Calculated properties

Calculations on Sc5Ga4 (space group C2/m, monoclinic) with DFT-PBEsol yield a formation energy of -0.6 eV atom⁻¹.

Calculations on Rb2PdBrCl2I (space group Amm2, orthorhombic) with DFT-HSE06 yield a formation energy of -1.4 eV atom⁻¹.

With DFT-r2SCAN, we obtain for YInOSe2 (space group P4/nmm, tetragonal) a formation energy of -2.0 eV atom⁻¹.

Calculations on Sr3Sc2TiO9 (space group P-3m1, trigonal) with SCAN+rVV10 (remark: doubtful: it includes the strain energy of another functional's geometry) yield a formation energy of -3.3 eV atom⁻¹.